{"formula": "AlN(0001) surface with three F atoms per four surface Al atoms", "case": "surface Al atom (bonded to 3 N; 2.1 Å below the adsorbate-free surface's top heavy atom) beside intact adsorbed pyridine, coverage 1.00 per nm²", "xc": "PBEsol ΔSCF on r2SCAN+rVV10 geometries", "remark": "its lab check passed, but had no case like this; the slab has an unscreened polarization field; the slab's own field lowers the top's lines by roughly 0.55 eV against the substrate's; a bond of the surface opens", "Al 2p3/2 relative binding energy (substrate line set to zero) [eV]": 0.50}
{"formula": "amorphous phase of In-Ga-Zn-O with 5:1:3 cation stoichiometry", "case": "In atom (bonded to 5 O; to 6 O without the defect; 2.68 Å from the defect) at an O vacancy with one H 2.5 Å away (charge -1; as H on metal; the missing O was bonded to 3 In and 1 Zn; the metals nearest to the vacant site are In at 1.6 Å, In at 1.8 Å, Zn at 2.7 Å, In at 2.7 Å and In at 3.3 Å)", "xc": "DFT (r2SCAN)", "remark": "not checked against measurements; a learned potential made the glass; metals trap two of the electrons, and in HSE06 such forms are almost never as stable as charge +1; without the cell's charged background, about 0.2 eV higher per unit of positive charge; with the core hole its sign may differ", "In 1s binding energy shift in the initial-state approximation, relative to the In mean in the pristine film [eV]": -0.29, "In 1s binding energy shift in the initial-state approximation, relative to the same atom without the defect [eV]": 0.10}
{"formula": "Ir (fcc) sigma-3 (112)[1-10] symmetric tilt grain boundary containing Nb", "case": "one solute atom per 0.72 nm²", "xc": "DFT (PBEsol)", "remark": "only its sign in r2SCAN was checked against measurements", "Rice-Wang embrittlement energy per solute atom, signed negative for embrittlers and positive for cohesion enhancers, solute not redistributed after cleavage [eV]": -0.01}
{"formula": "gaseous Nb(O)H(OiPr)2", "case": "name: hydridodiisopropoxooxoniobium", "xc": "G0W0@ωB97X-D3(BJ)//ωB97X-D3(BJ)", "remark": "not checked against measurements", "IE of occupied level 13, numbered from the top with degenerate levels merged [eV]": 15.1, "IE of occupied level 14, numbered from the top with degenerate levels merged [eV]": 15.8, "IE of occupied level 15, numbered from the top with degenerate levels merged [eV]": 16.6, "IE of occupied level 16, numbered from the top with degenerate levels merged [eV]": 19.6, "IE of occupied level 17, numbered from the top with degenerate levels merged [eV]": 19.7, "IE of occupied level 18, numbered from the top with degenerate levels merged [eV]": 22.8}
{"formula": "α-cristobalite SiO2(101) slab bearing 4.9 single silanols (≡Si-OH) per square nanometer of surface", "case": "band of the symmetric C-H stretch of CH2 bonded to C and N (mixed with the symmetric C-H stretch of CH3 bonded to C; one mode per cell) at the reacting site after the step O-H* + SiMe3(NEt2) → O-SiMe2(NEt2)* + CH4, 1.6 nm² cell", "xc": "DFT (PBEsol)", "remark": "such values missed their lab check in r2SCAN+rVV10; the product may have lower forms", "band position (harmonic approximation) [1/cm]": 2959}
{"formula": "HCl + Zn(OH)(SH)(H2O)2 → H2S + ZnCl(OH)(H2O)2 (in water)", "case": "undissociated molecules at 1 mol/L in pure water, no explicit solvent", "xc": "DLPNO-CCSD(T)/CBS//B3LYP-D4 plus ωB97M-V/SMD solvation", "remark": "checked against only a few measurements", "ΔG at 25 °C [kJ mol⁻¹]": -55.3}
{"formula": "O–O-preserving pathway for Zr–N cleavage by H2O2(aq) in a Zr(OH)3-NHZr(OH)3 cluster representing the oxidized surface of zirconium nitride", "case": "3 further explicit waters, etchant at 1 mol/L, a path on which the metal first binds the new group", "xc": "PBE0-D3(BJ)/SMD//B3LYP-D4", "remark": "this method missed its lab check; in ωB97M-V/SMD it lies below a neighboring minimum, so is no barrier from that side; includes the metal's uptake of water; the metal may hold too few waters; forms with a further bridge, which can be much lower, were left out", "Gibbs energy ΔG of transition state 3 (hydrogen transfer step) with respect to infinitely separated reactants at 25 °C [kJ mol⁻¹]": -142.3}
{"formula": "nickel monoaluminide", "sg": "No. 221", "case": "bound I–vacancy pair, with the vacancy on the Al site,, I next to 8 Ni and 6 Al, including the vacancy's formation, I taken from HI with release of H2, removed Al referred to the pure element", "xc": "r2SCAN+rVV10 on rescaled r2SCAN geometries", "remark": "not checked against measurements", "E_sol (no ZPE) [eV]": 5.10, "zero-point-corrected dissolution energy (zero-point term from r²SCAN) [eV]": 5.12}
{"formula": "cubic scandium oxide", "case": "nearest-neighbor Mg_Sc–N_O pair, charge 0, C1 symmetry", "xc": "RPBE at r2SCAN's lattice", "bond length r(N–O) in the defect centre [angstrom]": 1.561, "average distance between the defect Mg atom and 2 neighboring O atoms [angstrom]": 2.009}
{"formula": "amorphous In-Ga oxide (In:Ga = 3:1)", "case": "Ga atom (with a share of the trapped electrons; neighbours O at 1.84, 1.85 and 2.01 Å; nearest metal In at 2.68 Å; 1.64 Å from the defect) at an O vacancy (charge 0; the missing O was bonded to 2 In and 1 Ga; nearest metals In at 1.6 Å, Ga at 1.6 Å, In at 2.3 Å, In at 3.2 Å and Ga at 3.5 Å)", "xc": "HSE06 ΔSCF on r2SCAN geometries", "remark": "not checked against measurements; a learned potential made the glass", "gallium 2p core-level binding energy minus its mean value in the film without defects [eV]": -0.33}
{"formula": "dimolybdenum carbide", "sg": "No. 60", "case": "sodium diffusion via vacancies, on Mo's site, paired with a vacancy of Mo, axes a < c < b, rich limits set by the pure elements or spontaneous vacancies, ignoring other compounds", "xc": "DFT (r2SCAN)", "remark": "this method missed its lab check; diffusion in real samples may be far faster", "diffusion activation energy at the equilibrium vacancy concentration under Mo-rich conditions [eV]": 5.16, "diffusion activation energy at the equilibrium vacancy concentration under C-rich conditions [eV]": 4.91}
{"formula": "magnesium oxide", "case": "nearest-neighbor B_Mg–B_Mg pair, charge +1, spin 1/2, about C2 symmetry, nucleus: O with 1 B at 1.43 Å and 4 Mg at 2.01 to 2.41 Å, 1.43 Å from the atom with the most spin, mean of 2 alike", "xc": "DD-PBE0 on HSE06 geometries", "remark": "this charge is never the stable one", "¹⁷O isotropic hyperfine coupling constant [MHz]": -24.2, "anisotropic ¹⁷O hyperfine coupling constant b (A∥ = a + 2b) [MHz]": -11.7, "¹⁷O CQ [MHz]": -4.76, "local spin population from Voronoi analysis [electrons]": 0.064}